Calculated properties

According to r2SCAN+rVV10, La3BiS2 (space group P-3m1) has a formation enthalpy of -2.02 eV per atom. According to r2SCAN, Cu2InGaO4 (space group P-3m1) has a calculated E$_{gap}$ of 0.80 eV. According to r2SCAN+rVV10, Ge$_2$O$_6$Ti (space group P4$_2$/mnm) has a ρ of 5.52 g cm⁻³, an energy relative to competing phases of 32 meV atom⁻¹ and an atomization energy per atom of 5.69 eV per atom. At the r2SCAN level, Cs$_6$Ga$_4$PtS$_{10}$ (space group Immm) shows a calculated E$_{gap}$ of 2.39 eV.